{"compound": "an N vacancy near the interface of Si3N4 on Si(111)", "system": "3.6 Å into the amorphous Si3N4 from interface 2, at a site bonded to 3 Si", "method": "HISS", "remark": "one site in one model; one charge is only metastable; the glass itself may hold the carrier; includes a wider rearrangement of the stack; the carrier is trapped on other atoms nearby; its rebonding leaves an atom further out short of a bond; not converged with the cell's size; the same calculation in HSE06 missed its lab check", "ε(+2/+1) − E_VBM, Si [eV]": -0.01, "ε(+1/0) − E_VBM, Si [eV]": 1.64}
{"compound": "SiO2 on Si(001) under 1.5% biaxial compression", "system": "Si dangling bond (backed by three Si, a centre of the Pb family) near the interface, at a depth of 0.9 Å in the Si from interface 1", "method": "HISS", "remark": "one site in one model; the same calculation in HSE06 failed its lab check", "ε(0/-1) − E_VBM, Si [eV]": 1.06}